When trigonal CeK3Sb2O6 (P-3m1) is calculated with r²SCAN+U, the mean atomic volume is 20 Å3/atom.